| compound | space group | theory | electronic density of states near the Fermi level (within about 0.4 eV) [states/eV per atom] |
|---|---|---|---|
| SnRh3 | P63/mmc, no. 194 | SOGGA | 0.918 |
| Al3Ni2W3 | P-62m, no. 189 | SOGGA | 0.840 |